Calculated properties

RPBE at r²SCAN's lattice predicts that Si on Ga's site next to Te on P's site in zinc-blende GaP [F-43m] (charge 0, C3v symmetry) has a mean Si–P distance over 3 neighbors of the defect Si atom in a 64-site cell with one k-point of 2.304 Å.